bare Pt(111), one impact of a neutral 14.3 eV Xe atom, incident at 45° from the normal, on a line that passes 1.84 Å from Pt at the top and 1.91 Å from Pt at the top, slab at 0 K by r2SCAN molecular dynamics (remark: one trajectory, not a mean) → greatest depth of the Xe (below the host's highest atom, negative above it) -1.54 Å, closest approach of the projectile to any Pt atom 2.10 Å, greatest recoil energy of any of the slab's Pt atoms 2.81 eV